Calculated properties

1. fluorinated monoclinic HfO2(-111), with 18.3 F per nm², band of the Hf-F stretch of F bonded to three Hf (mixed with the skeletal bend at Hf bonded to five F and four O; skeletal bend at Hf bonded to four F and three O; 5 modes per cell), 1.3 nm² cell: r²SCAN+rVV10 (remark: such values missed their lab check in r2SCAN+rVV10; less sure, as it couples to atoms that were held) intensity-weighted average harmonic wavenumber 382 cm-1
2. 4H-SiC in P63mc, vacancy of Si next to interstitial H, 4H polytype, charge -2, C1 but nearly Cs symmetry, local vibrational mode: the 2nd highest of 3, a bend or wag of H across its bond to C: HSE06 at r²SCAN's lattice wave number within the harmonic approximation 1050 cm-1
3. Si(001)-2×1 with all other surface sites capped by H, band of the bend of H bonded to Ge and Si (mixed with the bend of GeH bonded to two Si; the lower in wavenumber of 2 such; one mode per cell) at the reacting site after the step Cl* + H* → HCl(g) (with both atoms from the first of two neighbouring top atoms that aren't dimerised (SiH-Cl and GeH-H); each site atom also has an outer H), 2.4 nm² cell: rev-vdW-DF2 (remark: the product may have lower forms) wave number (harmonic) 572 cm-1
4. HfZrO4 in Pc, vacancy of O next to interstitial H, polar orthorhombic phase, Hf and Zr in alternate (001) planes, charge +1, at a 3-fold site of O, C1 symmetry, local vibrational mode: the 2nd highest of 3: RPBE at r²SCAN's lattice (remark: the H fills the vacancy; the structure may be metastable in r2SCAN) wave number within the harmonic approximation 966 cm-1